Na adatom on single-layer 1T-SnS2; r2SCAN+rVV10 (remark: may depend on the cell and k-mesh); distance to the nearest S atom (at its lowest site) 2.77 Å; height above the clean surface's outermost atom (at its lowest site) 1.82 Å; Bader charge (at its lowest site) 0.90 e; magnitude of its Hirshfeld spin moment (at its lowest site) 0.00 μB